{"formula": "CsRbGeCl₄", "sg": "No. 107", "xc": "DFT (PBEsol)", "me* [m_0]": 0.23}
{"formula": "ordered ZnSe₀.₆Te₀.₄", "sg": "No. 44", "xc": "hybrid DFT (HSE06)", "me* [m_0]": 0.12}
{"formula": "ordered Rb₀.₅K₀.₅AgSe", "sg": "No. 99", "xc": "DFT (PBEsol)", "me* [m_0]": 0.11}
{"formula": "Sr₂Li₂AsPO₈", "sg": "No. 38", "xc": "r2SCAN+D3(BJ)", "me* [m_0]": 0.56}
{"formula": "NaYIn₂Br₆", "sg": "No. 146", "xc": "DFT (r2SCAN)", "me* [m_0]": 1.14}
{"formula": "Cd6MgSe3Te4", "sg": "R3m", "xc": "DFT (r2SCAN)", "me* [m_0]": 0.10}
{"formula": "InAl4P5", "sg": "I-4", "xc": "PBEsol+D3", "remark": "doubtful", "me* [m_0]": 0.32}
{"formula": "LiSr2AgSb2", "sg": "P-6m2", "xc": "DFT (PBEsol)", "me* [m_0]": 0.30}
{"formula": "Cu₂SbAsS₈", "sg": "No. 5", "xc": "r2SCAN+D3(BJ)-ATM+SOC", "remark": "doubtful", "me* [m_0]": 0.90}
{"formula": "KAgZn₃S₃O", "sg": "No. 8", "xc": "DFT (PBEsol)", "me* [m_0]": 0.23}
{"formula": "ordered MgSn₀.₅Si₀.₅O₃", "sg": "No. 146", "xc": "DFT (r2SCAN)", "me* [m_0]": 0.40}
{"formula": "Cd₂SbAsS₄Br₂", "sg": "No. 8", "xc": "DFT (PBEsol)", "remark": "doubtful", "me* [m_0]": 0.42}